Task: estimate the DFT (r2SCAN) result for a neutral S antisite on the Se site (site 2 of 3) in Cd₅SSe₃Te [Cm] (30-atom simulation cell, with respect to the elemental phases).
Answer: defect formation energy -0.1 eV